{"compound": "ZnRe2Hf3", "space_group": "No. 123", "method": "DFT-r2SCAN", "field gradient Vzz (Re) [×10²¹ V/m²]": 8.91, "field gradient's asymmetry (Re)": 0.00, "quadrupole coupling size (Re) [MHz]": 418, "highest NQR line (Re) [MHz]": 125, "field gradient Vzz (Zn) [×10²¹ V/m²]": -1.27, "field gradient's asymmetry (Zn)": 0.00}
{"compound": "Sc2Ba3S6", "space_group": "No. 139", "method": "r2SCAN+rVV10", "bulk modulus [GPa]": 55}
{"compound": "Au5PtY6", "space_group": "No. 71", "method": "DFT-r2SCAN", "absorption of a small sphere in water (400 to 700 nm) [μm²/μm³]": 31, "absorption of a small sphere in water (700 to 1350 nm) [μm²/μm³]": 5.5}
{"compound": "LiH3F4", "space_group": "No. 167", "method": "r2SCAN shifted to the HSE06 gap", "onset of direct absorption at 1 per μm [eV]": 10.70, "calculated onset above band gap [eV]": 0.36, "onset of direct absorption at 10 per μm [eV]": 11.22, "direct absorption at 589 nm [per μm]": 0.00, "efficiency of an ideal solar cell 0.5 μm thick by direct absorption [%]": 0.0}
{"compound": "La2Ni2Si", "space_group": "Immm", "method": "DFT-r2SCAN", "remark": "metallic, and in good metals electrons carry most of the heat", "bulk over shear modulus": 3.30, "longitudinal sound speed [km/s]": 3.76, "transverse sound speed [km/s]": 1.75, "mean sound speed [km/s]": 1.97, "Debye temperature [K]": 216, "minimum lattice thermal conductivity [W/(m K)]": 0.55}
{"compound": "PbCdCl4", "space_group": "C2/m", "method": "r2SCAN+rVV10", "energy above hull [meV/atom]": 59, "cohesive energy [eV/atom]": 3.00, "density [g/cm³]": 4.69, "formation energy with spin-orbit coupling [eV/atom]": -1.335}
{"compound": "C12H8MnN4S2", "space_group": "No. 15", "method": "DFT-HSE06", "calculated band gap [eV]": 3.1}
{"compound": "Ca2Pt4CuSb3", "space_group": "P-4m2", "method": "DFT-r2SCAN", "volume [Å³/atom]": 21}
{"compound": "Bi6PtPd", "space_group": "No. 148", "method": "r2SCAN+rVV10", "states at Fermi level with spin-orbit coupling [per eV per atom]": 0.48}
{"compound": "Sn5PdCa3", "space_group": "No. 189", "method": "DFT-r2SCAN", "reflectance (450 nm) [%]": 56, "reflectance (550 nm) [%]": 55, "reflectance (633 nm) [%]": 53, "reflectance (650 nm) [%]": 53}
{"compound": "C7H13ClOPdS", "space_group": "No. 2", "method": "r2SCAN+rVV10", "distance to the next valence band [eV]": 0.18}
{"compound": "BaBi2Ta2O9", "space_group": "I4/mmm", "method": "DFT-r2SCAN", "electrons per atom (filled shells, Ta 5d)": 2.4, "band centre from the valence band top (filled shells, Ta 5d) [eV]": -3.78, "electrons per atom (filled shells, O 2p)": 5.0, "band centre from the valence band top (filled shells, O 2p) [eV]": -2.49}
{"compound": "Rh2Na2GeS6", "space_group": "No. 12", "method": "DFT-HSE06", "calculated least direct gap [eV]": 2.77, "calculated band gap with spin-orbit coupling [eV]": 2.62}
{"compound": "IrZr3", "space_group": "No. 63", "method": "DFT-r2SCAN", "resistivity times mean free path along worst axis [×10⁻¹⁶ Ω m²]": 18.4}
{"compound": "Sn2IrNi", "space_group": "No. 164", "method": "DFT-r2SCAN", "shear modulus [GPa]": 55.3, "Young's modulus [GPa]": 147, "Poisson ratio": 0.33, "density [g/cm³]": 11.1, "hydrostatic bulk modulus [GPa]": 139, "universal anisotropy index": 1.1}
{"compound": "PdSrSb", "space_group": "No. 187", "method": "r2SCAN+rVV10", "states at the Fermi level [per eV per atom]": 0.49}